Simulation summary

We ran r2SCAN on Fe4Al3 (001) (#139) (9.8 Å film) and found that its electronic density of states near the Fermi level (within about 0.2 eV) is 0.299 states/eV per atom and its largest single-site spin moment (m_max) is 2.615 μB.
When FeBi2F8 (010) (#12) (11.0 Å film) is calculated with PBEsol+DMFT, the calculated energy gap is 2.77 eV.
We ran PBEsol on a bromine atom occupying a tellurium lattice site (Br_Te) in Sr2OTe (#63) (1 in 8) (remark: doubtful) and found that its total magnetization of the cell is 0.332 μB and its largest single-site spin moment (m_max) is 0.005 μB.
We ran HSE06 on Ti3Fe2Pd (110) (#123) (10.1 Å film) and found that its calculated energy gap is 0.00 eV.
When GaAl2P2Sb (100) (#119) (4.0 Å film) is calculated with PET-OMat-S (machine-learned potential), the specific surface energy is 0.52 J/m².
We ran HSEsol+SOC on Cs2PdTe2 (#71) and found that its calculated direct gap Eg,dir is 1.997 eV.
When a neutral vacancy on the iron sublattice (V_Fe) in a sheet of FePd2O6 (36-atom cell) is calculated with PBEsol, the electronic density of states near the Fermi level (within about 0.4 eV) is 0.471 states/eV per atom, the near-EF spin polarization is -75.17 %, the total magnetization of the cell is 10 μB and the largest single-site spin moment (m_max) is 1.970 μB.
When BiTeS (001) (#12) (16.9 Å film) is calculated with PBEsol (remark: doubtful: the k-mesh, or the interpolation on it, may be too coarse), the specific surface energy is 0.27 J/m².